DFT results

[r²SCAN on HSE06 geometries] wurtzite GaN, Rh interstitial (Rh_i), charge +1, spin 1, about C3v symmetry, nucleus: N with 4 Ga at 1.92 to 2.13 Å and 1 Rh at 2.22 Å, 2.22 Å from the atom with the most spin, mean of 3 alike (remark: in a test radical the isotropic part was over 25% off the all-electron value): isotropic ¹⁴N hyperfine coupling a = 14.0 MHz, axial ¹⁴N hyperfine coupling b (A∥ = a + 2b) = 1.84 MHz
[DD-PBE0 on HSE06 geometries] wurtzite AlN (space group P63mc), Li on Al's site next to Ti on Al's site, charge 0, spin 1/2, about Cs symmetry, nucleus: N with 4 Al at 1.89 to 1.90 Å, 2.89 Å from the atom with the most spin: isotropic ¹⁴N hyperfine coupling a = 3.53 MHz, axial ¹⁴N hyperfine coupling b (A∥ = a + 2b) = 2.52 MHz, quadrupole coupling eQVzz/h of ¹⁴N = 0.20 MHz, net spin on the atom (in its Voronoi cell) = 0.043 electrons
[DD-PBE0 on HSE06 geometries] c-BN, C–vacancy complex (C_B–V_B), charge 0, spin 1, about Cs symmetry, nucleus: N with 3 B at 1.51 to 1.52 Å, 2.75 Å from the atom with the most spin, mean of 2 alike: isotropic ¹⁴N hyperfine coupling a = 25.6 MHz, axial ¹⁴N hyperfine coupling b (A∥ = a + 2b) = 14.3 MHz, quadrupole coupling eQVzz/h of ¹⁴N = 1.51 MHz, net spin on the atom (in its Voronoi cell) = 0.535 electrons
[r²SCAN on HSE06 geometries] β-Si3N4 (space group P63/m), vanadium (V, which isn't a vacancy) on Si's site, charge 0, spin 1/2, about Cs symmetry, nucleus: N with 2 Si at 1.71 to 1.72 Å and 1 V at 1.84 Å, 1.84 Å from the atom with the most spin, mean of 3 alike (remark: in a test radical the isotropic part was over 25% off the all-electron value): isotropic ¹⁴N hyperfine coupling a = -5.76 MHz, axial ¹⁴N hyperfine coupling b (A∥ = a + 2b) = -1.50 MHz